- C8H8O2Te2 [P-1, No. 2], +1% biaxial strain in the (001) plane, other dimensions held: HSE06+D3 average nearest-neighbour interatomic distance 1.240 angstrom, shortest center-to-vertex distance in the Te coordination polyhedron 2.066 angstrom, longest center-to-vertex distance in the Te coordination polyhedron 2.122 angstrom
- Mg5Zr3 [I4/mmm, No. 139], -3% biaxial strain in the (001) plane: DFT-r2SCAN length of lattice vector a 4.213 angstrom, unit-cell edge length c 19.45 angstrom, crystal density 3.802 g/cm³, average nearest-neighbour interatomic distance 2.987 angstrom, shortest center-to-vertex distance in the Zr coordination polyhedron 2.979 angstrom, longest center-to-vertex distance in the Zr coordination polyhedron 3.433 angstrom
- Ge7Si [P-4m2], -1% uniaxial strain along [100]: Tersoff (force field) cell volume per atom 22.1 A^3/atom
- Sc2BiSbO8 [Cmmm, No. 65]: DFT-r2SCAN electron band mass 0.31 mₑ